r2SCAN meta-GGA run on PbZnS₂ (R3m) (remark: doubtful: it includes the strain energy of another functional's geometry) finished: heat of formation = -0.66 eV per atom
DFT (PBE) run on BiPb₂TaO₆ (Fm3̄m) finished: calculated density = 9.405 g/cm^3, avg. NN distance r_NN = 2.234 Å, unit-cell edge length a = 8.599 Å, ⟨d⟩ from the Bi site to its 6 NNs = 2.307 Å
PET-MAD-S 1.6+D3(BJ) (machine-learned potential) run on ruthenium tetroxide (P4̄3n), +2.4% biaxial strain in the (111) plane finished: energy relative to the unstrained structure = 0.706 meV atom⁻¹, mean biaxial stress (tension positive) = 0.348 GPa
r2SCAN meta-GGA run on SnGeO4 (P-421m) finished: mean atomic volume = 10.7 Å³ per atom
LAK run on TiTaO₄ (Pmn2₁), +1% biaxial strain in the (100) plane finished: density of states N(E) averaged over approximately E_F ± 0.4 eV = 0.370 states/eV per atom, DOS spin polarization near E_F = 52.79 %, largest on-site spin moment = 0.475 μB
r2SCAN meta-GGA run on rhombohedral CsGeBr3 (R3m), on the lattice of CsGeCl3 finished: calculated E_g^dir = 0.828 eV
DFT (PBE) run on Sc₅V₂C₇ (Cmmm) finished: largest on-site spin moment = 0.040 μB
PBE+U run on Gd₂Rh₅CoB₂ (P4/mbm) finished: magnetic moment = 1.16 μ_B/atom
PBE+D3(BJ) run on Al₂NP (P4̄m2), on the lattice of Ga2NP finished: single-crystal elastic constant C44 = 87.38 GPa, Voigt-Reuss-Hill Poisson ratio ν_VRH = 0.219, polycrystalline longitudinal sound velocity = 8.296 km/s, aggregate shear-wave velocity V_S = 4.978 km/s, Debye temperature Θ_D from the average sound velocity = 655.1 K
AM05 run on tantalum pentoxide (P1̄) finished: heat of formation = -2.87 eV per atom [experiment: Ta2O5 (phase not stated): formation enthalpy = -486 kcal/mol (298 K)]
DFT-LDA run on zinc-blende titanium carbide (F4̄3m) finished: total energy with respect to the NaCl-type structure = 802.5 meV atom⁻¹
r2SCAN meta-GGA run on CrMnSb₂O₆ (R3) finished: calculated band gap on the k-point mesh, which may exceed the true gap (0 if below 0.1 eV) = 0.00 eV